Computed values

* InPb₃Bi intermetallic [P2₁/m]: r²SCAN+rVV10 modulus of rigidity 9 GPa, modulus of elasticity 24 GPa
* pyrite-type magnesium peroxide: r²SCAN+rVV10 modulus of rigidity 95 GPa, modulus of elasticity 234 GPa
* KIn₂Ga₂ intermetallic [I4/mmm]: r²SCAN+rVV10 modulus of rigidity 28 GPa, modulus of elasticity 68 GPa
* Sm2PtO4 [Cmce]: DFT-r2SCAN modulus of rigidity 29 GPa, modulus of elasticity 82 GPa
* CoRu3 [P-6m2]: DFT-r2SCAN modulus of rigidity 163 GPa, modulus of elasticity 411 GPa
* Sc3GaO6 [R-3]: r²SCAN+rVV10 modulus of rigidity 86 GPa, modulus of elasticity 225 GPa
* ZrNiAl intermetallic [P6̄2m]: DFT-r2SCAN modulus of rigidity 78 GPa, modulus of elasticity 198 GPa
* ScRh3Si2 [P6/mmm]: DFT-r2SCAN modulus of rigidity 108 GPa, modulus of elasticity 273 GPa